Calculations on Zr4TiAl3 [Fmmm] with r²SCAN yield a ΔEf of -0.37 eV atom⁻¹. With GGA-PBEsol, we obtain for Ti2Cu3Ga [Cmmm] a ΔEf of -0.12 eV atom⁻¹. Calculations on LaIrSi2 [Cmcm] with HSE06 (remark: doubtful: it includes the strain energy of another functional's geometry) yield a ΔEf of -1.06 eV atom⁻¹. Calculations on Y4Co4InGa [C2] (ferromagnetic order) with r²SCAN yield a ΔEf of -0.29 eV atom⁻¹.